Computed values

| Formula | System | Theory | Remark | Energy change on moving the atom from the sixth layer to the second layer [eV] | ΔE(6→4), negative when favorable [eV] |
|---|---|---|---|---|---|
| clean InN(0001)-2×2 with In adatoms | neutral S atom on N's site, 1.30 nm² cell | HSE06-D3(BJ)//r²SCAN+rVV10 | r2SCAN+rVV10 missed its lab check; the polar slab has an unscreened field | -1.21 | -0.34 |
| bare GaAs(111)B surface in its (2×2) phase | neutral Mg atom on Ga's site, surface supercell of 1.66 nm² | RPBE//r²SCAN+rVV10 | r2SCAN+rVV10 missed its lab check; may include the trapping of the dopant's carrier | 0.23 | -0.09 |